Q: What does r²SCAN+U give for a disordered solid solution of CaV$_{0.125}$Zr$_{0.875}$O$_{3}$ [Pnma, No. 62]?
A: The net magnetic spin moment μ$_{spin}$ is 0.00 Bohr magnetons per atom.

Q: What does r²SCAN+rVV10 give for a disordered solid solution of Pb$_{0.25}$Mn$_{0.75}$S [Fm$\bar{3}$m, No. 225]?
A: The net magnetic spin moment μ$_{spin}$ is 0.00 Bohr magnetons per atom.

Task: estimate the DFT (r2SCAN) result for a random alloy of Gd2SnRuO7 [Fd-3m].
Answer: net magnetic spin moment μ$_{spin}$ 0.00 Bohr magnetons per atom

Q: What does r²SCAN+rVV10 give for a random alloy of Mg0.75Mn0.25Se [P63mc]?
A: The net magnetic spin moment μ$_{spin}$ is 0.00 Bohr magnetons per atom.

Task: estimate the DFT (r2SCAN) result for a random alloy of Hf0.75Cr0.25O2 [P21/c].
Answer: net magnetic spin moment μ$_{spin}$ 0.00 Bohr magnetons per atom and excess volume over the linear Vegard interpolation between end members 1.1 %

Q: What does DFT (r2SCAN) give for a disordered solid solution of Mg$_{0.938}$Cu$_{0.062}$O [Fm$\bar{3}$m, No. 225]?
A: The net magnetic spin moment μ$_{spin}$ is 0.00 Bohr magnetons per atom.

Q: What does DFT (r2SCAN) give for a disordered solid solution of Gd$_{0.125}$Y$_{0.875}$TaO$_{4}$ [C2/c, No. 15]?
A: The net magnetic spin moment μ$_{spin}$ is 0.00 Bohr magnetons per atom.

Task: estimate the r²SCAN+U result for a random alloy of Ni0.25Mn0.75TiO3 [R-3].
Answer: net magnetic spin moment μ$_{spin}$ 0.00 Bohr magnetons per atom